With HSE06 on r2SCAN geometries, we obtain for an O atom (neighbours Zn at 1.93 Å (which has 3 O), Zn at 1.94 Å (4 O), Zn at 2.01 Å (4 O), In at 2.26 Å (6 O); 3.41 Å from the defect) at an O vacancy holding one H (charge -1; as H on metal; the missing O was bonded to 2 Ga and 1 Zn; nearest metals Ga at 1.8 Å, Ga at 1.9 Å, Zn at 2.4 Å, Zn at 3.1 Å and Zn at 3.3 Å) in amorphous InGaZnO₄ with a low mass density of 5.24 g cm⁻³ (remark: such values missed their lab check; a learned potential made the glass; metals trap two of the electrons, and in HSE06 such forms are almost never as stable as charge +1) a ¹⁷O QCC (C_Q) of 1.80 MHz and an electric field gradient asymmetry parameter of 0.63.